First-principles data

According to r2SCAN+rVV10, the (0001) surface of Y6WO12 (space group R-3) has a semilocal electron affinity χ = E$_{vac}$ − E$_{C}$ of 2.91 eV and an IE (semilocal DFT) of 6.36 eV.
At the r2SCAN+rVV10 level, the (110) surface of MnAlCl6 (space group C2) shows a surface energy σ of 0.2 J m⁻².
At the the study of adsorption in BEEF-vdW (on RPBE's structures) level, a (0001)-oriented surface of hexagonal Al3HoPd2 (space group P6/mmm) (slab: large) shows a Bayesian error estimate for the CO adsorption energy (BEEF-vdW) of 0.13 eV.
At the r2SCAN level, WZnSrBaO$_{6}$ (space group F$\bar{4}$3m, #216) shows a net spin moment of 0.0 μB/atom.
At the r2SCAN level, Ta$_{3}$V$_{3}$C (tantalum vanadium carbide) (space group Fd$\bar{3}$m, #227) shows a volume of 14 Å^3/atom.
At the r2SCAN level, the intermetallic Ta$_{8}$Rh(2$\bar{1}$$\bar{1}$3) surface (space group R$\bar{3}$, #148) shows a workfunction of 4.7 eV.
At the r2SCAN level, Dy$_{6}$WO$_{12}$ (dysprosium tungsten oxide) (space group R$\bar{3}$, #148) shows a volume of 13 Å^3/atom.
According to py-sc-fermi, on r2SCAN's energies with HSE06's band edges, TiSnO$_{4}$ (titanium tin oxide) (space group P$\bar{4}$2$_{1}$m, #113) (put: acceptor, on: cation, density: saturated, kelvin: 300, level: hse06-edges) (remark: or more) has a log₁₀(N$_{A}$/cm⁻³) for all dissolved acceptor atoms of 20.9.
At the r2SCAN level, interstitial C (C$_\text{i}$) in ordered Hf$_{0.5}$Zr$_{2.5}$N$_{2}$ (space group C2/m, #12) shows a binding energy for single-C insertion of 2.56 eV, a volume change on inserting one C atom of 1.7 Å³ and a difference in total cell magnetic moment (with minus without one interstitial C atom) of 0.00 μB.
According to r2SCAN, intermetallic TiMo$_{3}$ (space group Immm, #71) has a bulk elastic modulus of 226 GPa.
According to r2SCAN, the intermetallic LaMg$_{4}$Al$_{2}$(041) surface (space group Cmmm, #65) has a surface energy σ of 0.9 J m⁻².
At the r2SCAN+rVV10 level, intermetallic TaGa (space group Cmcm, #63) shows an elongation of the Wulff shape of 1, a Wulff shape flatness of 1.046, a largest {hkl} Wulff area fraction of 56 %, an area-averaged γ of the equilibrium crystal shape (ECS) of 2.09 J m⁻², a formation energy at a particle size of 5 nm of -0.012 eV/atom and a degree of sphericity of the equilibrium crystal habit of 0.91.
At the r2SCAN+rVV10 level, CaGeSe$_{2}$ (space group Pm, #6) (remark: no self-trapped carrier was found) shows an E$_{ST}$(h⁺) of 0.00 eV.
According to the study of a defect (r2SCAN, against HSE06's band edges), Zr-site Sc (ScZr) in monoclinic ZrO$_{2}$ has a dopant defect formation energy with E$_{F}$ at the centre of the gap of -0.03 eV.
According to harmonic phonons (r2SCAN, with PBEsol+U's Born charges), GaFeTeO$_{6}$ (space group P$\bar{3}$1c, #163) has a lowest Γ-point optical phonon frequency (r2SCAN, negative if imaginary) of 116 1/cm, a highest Γ-point phonon frequency without LO-TO splitting (r2SCAN) of 728 1/cm, an ω$_{min}$ at cell-doubling q-points (r2SCAN, negative if imaginary) of 74 1/cm, a largest-magnitude imaginary frequency in the r2SCAN phonon spectrum (shown as negative, 0 if none) of 0 1/cm, a maximum phonon wavenumber at the r2SCAN level of 730 1/cm and a mode-averaged phonon frequency ω$_{avg}$ from the r2SCAN meta-GGA of 395 1/cm.
According to r2SCAN+rVV10, CuCd$_{2}$AlSe$_{4}$ (copper cadmium aluminum selenide) (space group I$\bar{4}$, #82) has a heat of formation of -0.7 eV/atom.
According to r2SCAN, interstitial Cl (Cl$_\text{i}$) in Mn$_{3}$CoSi$_{4}$ (manganese cobalt silicide) (space group R3, #146) has a difference in total cell magnetic moment (with minus without one interstitial Cl atom) of -3.81 μB.
According to PBEsol, Hf3Zn3N (space group Fd-3m) has a net spin moment of 0.0 μB/atom.
At the r2SCAN level, monoclinic MoZnO$_{4}$ shows an electronic dielectric permittivity ε$_{el}$ (r2SCAN meta-GGA) of 5.39.
According to r2SCANh, MoSn$_{4}$Cd$_{3}$Cu$_{8}$Te$_{8}$Se$_{8}$ (space group Imm2, #44) has a volume of 27 Å^3/atom.
At the r2SCAN level, the (10$\bar{1}$2) surface of ThPdSi (thorium palladium silicide) (space group P6$_{3}$mc, #186) shows a surface energy σ of 1.3 J m⁻².
According to r2SCAN+rVV10, K2Cu2GeSe4 (space group Ibam) has a density of 4.58 g/cm³, an energy above the convex hull of competing phases of 13 meV/atom and a cohesive energy E$_{c}$ of 3.50 eV/atom.
At the r2SCAN+rVV10 level, ZrNbC$_{2}$ (zirconium niobium carbide) (space group R$\bar{3}$m, #166) shows a density of 7.19 g/cm³, an energy above the convex hull of competing phases of -10 meV/atom, a cohesive energy E$_{c}$ of 7.92 eV/atom and an electronic density of states at the Fermi level N(E$_{F}$) of 0.31 per eV per atom.
According to HSE06, Tb$_{3}$NS$_{3}$ (space group Pnma, #62) (remark: 4f levels left out) has a calculated smallest direct band-gap energy E$_{g}$,dir of 2.16 eV.